1. InGaZnO₄ (indium gallium zinc oxide) (P2/m), gallium-oxygen pair (Ga_{Zn}–Oᵢ), with its cations ordered, net spin 0 μB at charge +1 and 1 μB at charge 0, in a metastable form at charge +1: HSE (remark: a lower electronic state was found; one charge is never the lowest (negative U); the pair isn't bound at some charges; one vibration describes it poorly; such values missed their lab check) Huang Rhys factor (charge +1, from the geometry of charge 0) 78, effective phonon energy (charge +1, along the +1/0 configuration coordinate) 34 meV, effective phonon energy (charge 0, along the +1/0 configuration coordinate) 32 meV
2. bare Cu(111), surface Cu atom (bonded to 9 Cu, and to N of the adsorbate; 0.2 Å above the adsorbate-free surface's top heavy atom) beside intact adsorbed As(NMe2)3, coverage 1.14 per nm²: RPBE ΔSCF on r2SCAN+rVV10 geometries (remark: its lab check passed, but had no case like this) core-level Cu 2p3/2 binding energy (from the Fermi level, calibrated to one measured line) 932.50 eV, core-level Cu 2p3/2 binding-energy shift (relative to the substrate's own line) -0.31 eV
3. (0001)-oriented α-Al₂O₃ with a hydroxylated surface (15.3 bridging OH sites/nm²), band of the Al-O stretch of OH bonded to two Al (one mode per cell) at the reacting site after the step O-SiMe3* + AlMe3 → O-AlMe2* + SiMe4 (earlier: SiMe3(NMe2) binds at O-H and loses NMe2 as HNMe2), 1.4 nm² cell: r2SCAN+rVV10 (remark: such values missed their lab check in r2SCAN+rVV10; the product may have lower forms; less sure, as it couples to atoms that were held) harmonic wavenumber 681 cm-1
4. a single Ti adatom on Mo(110) under 1.5% of biaxial tension: RPBE (remark: the same calculation in r2SCAN+rVV10 missed its lab check on metal adatoms) adsorption energy from the free atom (negative if bound) -4.666 eV
5. reaction RhCl(CO)2* → RhCl(CO)* + CO* on Si-terminated MnP-type RhSi(011) (axes b < a < c) precovered with 7.6 I per nm², 1.58 nm² cell: rev-vdW-DF2 (remark: this method missed its lab check on clean surfaces' barriers; the layer rearranges into a higher form than its reference, and a lower one may exist; it binds differently on the clean surface) energy of the transition state less that on the clean surface, both relative to the gas 2.79 eV
6. antiparallel bilayer of H-WTe2 in AbA BaB stacking, sites lettered from the bottom, anions in capitals: DFT-LDA (remark: not checked against measurements) valence band maximum relative to the vacuum above -4.906 eV, conduction band minimum relative to the vacuum above -3.902 eV
7. SnS-type monolayer SiGeSe₂ with Si and Se in the upper half and Ge and Se in the lower half, relaxed from a polar start: GGA-PBEsol (remark: not checked against measurements; another form is lower than the polar one) lattice constant along the armchair axis 4.052 Å, lattice constant along the zigzag axis 3.876 Å, thickness between its outer atomic planes 2.58 Å, polar displacement of the metals along the armchair axis 0.283 Å, in-plane 2D polarization 339 pC/m, electrostatic potential step (vacuum above minus below) -0.353 V
8. amorphous In-Ga-Zn oxide (In:Ga:Zn = 5:1:6), O atom (bonded to 2 In and 2 Zn; 3.21 Å from the defect) at interstitial H (charge +1; as a hydroxyl; nearest metals Zn at 2.5 Å, Zn at 2.5 Å, Zn at 2.5 Å, Zn at 2.6 Å and Zn at 2.8 Å): r²SCAN (remark: not checked against measurements; a learned potential made the glass; includes a lasting rearrangement of the glass; without the cell's charged background, about 0.2 eV higher per unit of positive charge; with the core hole its sign may differ) initial-state O 1s binding-energy shift (relative to its element's mean in the defect-free film) 0.06 eV, initial-state O 1s binding-energy shift (relative to the same atom without the defect) 0.04 eV
9. amorphous HfO2 on amorphous In3GaZn2O8, O vacancy with added 2 H (charge +4; 2.1 Å into the amorphous In3GaZn2O8 from the interface; nearest its centre are H at 1.5 Å, H at 1.6 Å and O at 1.9 Å) in a stack: PBEsol on HSE06 geometries (remark: atoms' shifts narrowly missed their lab check; one small model of the interface; includes a wider rearrangement of the stack; the passivant doesn't stay bonded at the defect) initial-state O 1s binding-energy shift caused by the defect (one atom 1.9 Å from the defect's centre) 2.26 eV, initial-state O 1s binding-energy shift caused by the defect (one atom 2.0 Å from the defect's centre) 1.88 eV, initial-state O 1s binding-energy shift caused by the defect (one atom 2.2 Å from the defect's centre) 0.75 eV, initial-state In 3d binding-energy shift caused by the defect (one atom 2.2 Å from the defect's centre) 1.19 eV, initial-state In 3d binding-energy shift caused by the defect (one atom 2.4 Å from the defect's centre) 1.25 eV, initial-state O 1s binding-energy shift caused by the defect (one atom 2.5 Å from the defect's centre) 1.03 eV
10. CoCl2(10-14), reaction Co* + 2 Cl* + 2 H2O(g) → Co vacancy + Co(OH)2(g) + 2 HCl(g) at a top Co atom (originally bonded to 5 Cl), 1.49 nm² cell: HSE06-D3(BJ)//r2SCAN+rVV10 (remark: r2SCAN+rVV10 missed its lab check on which materials etch) overall reaction energy per atom removed 4.83 eV
11. H adatom on CH₃-precovered, Al-terminated Al₃Ti(110) (8.6 CH₃ per nm²), 1.4 nm² cell: rev-vdW-DF2 (remark: the surface itself rearranges; the layer rearranges into a lower form than its reference; the layer is metastable) shortest bond from adsorbate H to surface Ti 1.84 Å, shortest bond from adsorbate H to surface Al 1.91 Å
12. pristine (010) facet of β-phase Ga₂O₃, surface Ga atom (bonded to 3 O, and to Cl of the adsorbate; 0.1 Å above the adsorbate-free surface's top heavy atom; Ga-O 1.82 to 1.91 Å, Ga-adsorbate Cl 2.22 Å) beside reacted HfCl4 (split into Cl3Hf (on Ga and O) and Cl (on Ga)), coverage 0.73 per nm²: HSE06 ΔSCF on r2SCAN+rVV10 geometries (remark: its lab check passed, but had no case like this; the surface is metastable, as it has a lower form; other products may be lower) core-level Ga 2p3/2 binding-energy shift (relative to the substrate's own line) 0.69 eV